Calculated properties

With detailed balance with unit sticking on optB88-vdW//rev-vdW-DF2, we obtain for CHCOH adsorbed on Ru(0001) (remark: the same calculation in rev-vdW-DF2 missed its lab check on binding energies) a log10 of the desorption rate constant in s⁻¹ at 200 °C of -18.6, a log10 of the desorption rate constant in s⁻¹ at 300 °C of -12.3 and a log10 of the desorption rate constant in s⁻¹ at 400 °C of -7.8.
Calculations on a vacant Ga site next to a Zr atom occupying a Ga lattice site (Va_Ga–Zr_Ga) in cubic gallium(III) arsenide (in the energetically most favorable arrangement on its migration route) with DFT-PBEsol (remark: a rival form or path lies close; the same calculation in r2SCAN missed its lab check) yield an Ω_rel for q = -2 with EF at the valence-band maximum of -15.5 Å^3 and a relaxation volume (charge state -2, electron reservoir at the CBM) of -49.8 Å^3.
Calculations on a Zn atom (with a share of the trapped electrons; neighbours O at 1.95, 2.01 and 2.03 Å; nearest metal In at 2.53 Å; 1.66 Å from the defect) at an O vacancy (charge 0; the missing O was bonded to 2 In and 2 Zn; nearest metals Zn at 1.7 Å, In at 2.2 Å, In at 2.6 Å, Zn at 3.0 Å and Ga at 3.1 Å) in In-Ga-Zn oxide (amorphous, 1:1:2 metal atomic ratio) with HSE06 ΔSCF on r2SCAN geometries (remark: not checked against measurements; a learned potential made the glass) yield a Zn 2p chemical shift in binding energy, referenced to the average of all Zn sites in the defect-free film of -0.29 eV.
Calculations on off-center H on Si's site in VSi2 (space group P6222) with RPBE + defect scattering theory (remark: not checked against measurements; only the initial slope, as a whole at.% may add far less; another form has nearly the same energy) yield a Tr(Δρ0)/(3c) (c → 0) of 37.8 μΩ cm per at.%.
Calculations on a N interstitial (N_i) in wurtzite aluminum nitride (space group P63mc) (charge -2, spin 1/2, about Cs symmetry, nucleus: N with 4 Al at 1.88 to 1.91 Å, 5.12 Å from the atom with the most spin) with hybrid DFT (HSE06) (remark: this charge is never the stable one) yield an isotropic ¹⁴N hfcc of 4.81 MHz, an axial part b of the ¹⁴N hyperfine interaction (A∥ = a_iso + 2b) of 0.91 MHz, a quadrupolar coupling constant CQ for nitrogen-14 of -0.26 MHz, an EFG asymmetry parameter η of 0.56, a site spin magnetisation (Voronoi-cell integration) of 0.018 electrons and a net s-electron spin within the atom's projector augmented-wave sphere of 0.002 electrons.
Calculations on a single interstitial Al atom in a-AlN (+1 charge state, Fermi level at the middle of the gap, averaged over supercells using the most stable site in each) with PBEsol on r2SCAN geometries (remark: not checked against measurements; a learned potential made the glass; an electronic state is unsure) yield an E_sol (ref. bulk Al) of -0.16 eV and an E_sol (ref. free Al atom) of -3.96 eV.
With PBEsol ΔSCF on r2SCAN+rVV10 geometries, we obtain for an Al atom (in C4H10AlO; bonded to O and C, and to Cl of the surface) of reacted AlMe2(OiPr) (split into C4H10AlClO (with Cl from the slab, with no bond to the surface) and CH3 (on Si)) on Cl-terminated Si(100)-(2×1) (one Cl per dimer atom) (at a coverage of 0.85/nm²) (remark: not checked against measurements; other products may be lower) an Al 2p3/2 CLS (ref. Al bonded to O and 2 C in gas-phase DMAI) of 0.03 eV.
With r2SCAN-D4/SMD//B3LYP-D4, we obtain for the aqueous cleavage of the Ge-N bond of Ge(OH)3-NHGeH3 (a cluster model of germanium oxynitride) by HF (3 further explicit waters, etchant at 1 mol/L, associative path) (remark: this method missed its lab check) a Gibbs energy of activation at 25 °C taken as the largest increase from the reactants or any preceding minimum of 41.5 kJ/mol and a log10 of the reaction rate per bond in 1/s from the Eyring equation at 25 °C with 1 M etchant of 5.5.
With r2SCAN+rVV10, we obtain for the reaction [C2H3O2]* + Mo(cht)(CO)3 → [C2H3O2]Mo(cht)(CO)2* + CO (Mo(cht)(CO)3 = tricarbonyl(cycloheptatriene)molybdenum) at a full inhibitor layer of acetic acid (bound by AcOH + NH2* → C2H3O2* + NH3; 4.3 per nm²) on a-Si3N4 with 4.3 NH2/nm² and 4.3 NH/nm² (cell footprint 1.16 nm²) (remark: an unconfirmed saddle; one patch of a glass that a learned potential made; the slab has a lower form) a transition-state Bader charge of the reacting O atom of -1.24 e, a transition-state Bader charge of the reacting Mo atom of 1.42 e and a transition-state Bader charge of the reacting C atom of 1.09 e.
Calculations on the reaction Hf(NMe2)4 → HfC8H24N4(H)* (in which the surface's O-H bond parts, with what it took from the surface in brackets; Hf(NMe2)4 = tetrakis(dimethylamido)hafnium) at a full inhibitor layer of 1,2,4-triazole (bound by triazole + OH* → C2H2N3* + H2O; 4.2 per nm²), less one molecule per cell, on a-HfO2 with a surface OH coverage of 6.7 per nm² (cell footprint 1.19 nm², gas pressure set to 10 Pa) with transition-state theory on optB88-vdW//r2SCAN+rVV10 (remark: not checked against measurements; one patch of a glass that a learned potential made; with estimated vibrations) yield a log10 of the one-way (forward) rate per site in s⁻¹ at 250 °C, with no reverse reaction of 4.1.
With r2SCAN + transition-state theory, we obtain for H at an interstitial site in amorphous In-Ga-Zn oxide (In:Ga:Zn = 3:1:1 at. ratio) (simulation cell of 168 atoms, sample ID 5) (remark: a learned potential made the glass; not checked against measurements) a proton diffusivity relative to that of the deuteron at 100 °C of 1.5, a proton diffusivity relative to that of the deuteron at 200 °C of 1.4, a proton diffusivity relative to that of the deuteron at 300 °C of 1.4 and a proton diffusivity relative to that of the deuteron at 400 °C of 1.4.
Calculations on the etch step (*O)3SiF + HF(g) → (*O)2SiF2 + *OH (HF breaking the Si-O back bond) on α-cristobalite SiO2(101) with 4.9 single silanols per nm² (1.63 nm² cell) with r2SCAN+rVV10 (remark: not checked against measurements) yield a pre-reaction adsorption energy, negative for a bound state of -0.67 eV, an energy change from the separated reactants to the product of 0.05 eV and a lowest reaction energy found among the sites, separated reactants to product of -0.47 eV.